DFT results

Compound; System; Functional; O–Zn distance for the 3 nearest Zn atoms among the neighbors of O and of its initial site [angstrom]; O–Zn bond-stretching force constant k (3 closest Zn among the neighbours of O and of its original site) [eV/Å²]; O–Zn distance (4th nearest Zn among the neighbors of O and of its original site) [angstrom]; Stretching constant k(O–Zn) for the 4th nearest Zn among atoms neighboring O or its starting site [eV/Å²]
ZnTe; O-on-Te substitution, charge-neutral defect, O displaced from the lattice site after relaxation; r²SCAN; 1.95; 6.4; 3.67; -0.5